1. OsTlBr6 [R-3m, rhombohedral]: HLE17 magnetization M 0.00 μ_B/atom
2. Rh3Ni3Ru2Al8 [P4/mmm, tetragonal], (001) in-plane biaxial strain of +0.5%: HISS calculated bandgap 0.00 eV
3. C6H10Cl4N4Sn [P-1, triclinic], pressurized to 1.5 GPa: r2SCAN+D3(BJ) volume per atom 12.1 Å³ per atom
4. MnRh2Al [P4/mmm]: EV93 magnetization M 1.03 μ_B/atom
5. FeCo3Ni2 [Cmmm, orthorhombic]: DFT (r2SCAN) lattice constant a 3.441 angstrom, b-axis lattice constant 10.53 angstrom, lattice parameter c 3.602 angstrom, mass density 8.907 g cm⁻³, mean NN distance 2.435 angstrom
6. Pd5Ge [Cmme, orthorhombic]: DFT (r2SCAN) calculated bandgap 0.00 eV
7. Au [Fm-3m], +2.4% uniaxial strain along [110]: PET-OMat-S (machine-learned potential) strain energy -0.103 meV atom⁻¹, uniaxial stress (+ tensile, − compressive) -0.029 GPa
8. ZrHg2Sb [I-4m2, tetragonal], (001) in-plane biaxial strain of -2.4%: DFT (r2SCAN) lattice constant a 4.204 angstrom, lattice parameter c 9.898 angstrom, mass density 11.66 g cm⁻³, mean NN distance 2.972 angstrom, smallest first-neighbour distance of antimony 2.972 angstrom, longest Sb bond length in the first coordination shell 3.247 angstrom
9. U3Si2Ge2 [I4/mmm, tetragonal]: MACE-MPA-0 (machine-learned potential) frequency of the lowest Γ-point optical mode (negative values denote imaginary frequencies) 32.50 cm⁻¹
10. Ga6PAs5 [C2, monoclinic]: SevenNet-0 (machine-learned potential) bulk modulus B0 62 GPa
11. RhCu2 [Cmcm, orthorhombic]: DFT (LDA) DOS within ~0.2 eV of EF 1.030 states/eV per atom
12. SnCu2SbBi2 [Cm, monoclinic]: PET-MAD-S 1.6 (machine-learned potential) (remark: without LO-TO splitting) highest phonon wavenumber at q = 0 (without LO–TO splitting) 168 cm⁻¹